First-principles data

Crystal; Symmetry; Case; Method; Remark; κ_lat perpendicular to c at 300 K [W/m-K]; Lattice thermal conductivity along the c axis at 300 K [W/m-K]
4H-SiC; P63mc; interstitial Fe, 4H polytype, charge -2, no free-carrier scattering, 1e20 defects/cm³; r²SCAN + T-matrix and Boltzmann transport; "this method missed its lab check on dopants that give free carriers; the defect's scattering is probably a little low"; 203; 178